First-principles data

crystal & system & functional & remark & result \\
\hline
amorphous gallium-zinc oxide (1:2 Ga:Zn) & Zn atom (neighbours O at 1.96, 2.06, 2.09 and 2.23 Å; nearest metal Zn at 2.72 Å; 5.21 Å from the defect) at an O vacancy holding one H (charge 0; as H on metal; the missing O was bonded to 2 Ga and 1 Zn; nearest metals Zn at 1.6 Å, Ga at 2.0 Å, Ga at 2.6 Å, Ga at 3.2 Å and Zn at 3.2 Å) & HSE06 on r2SCAN geometries & not checked against measurements; a learned potential made the glass; it may ionize in a larger cell; the isotropic part lacks core polarization; this form is never the stable one in HSE06 & isotropic ⁶⁷Zn hyperfine coupling 155 MHz; principal ⁶⁷Zn hyperfine value (smallest in size) 144 MHz; principal ⁶⁷Zn hyperfine value (middle in size) 147 MHz; principal ⁶⁷Zn hyperfine value (largest in size) 173 MHz \\
zircon-type HfSiO4 & Si-Si pair (Si_Hf–Si_Hf), charge +1, spin 1/2, about C1 symmetry, nucleus: Hf with 8 O at 2.11 to 2.28 Å, 4.55 Å from the atom with the most spin & hybrid DFT (HSE06) & - & net spin on the atom (in its Voronoi cell) 0.000 electrons \\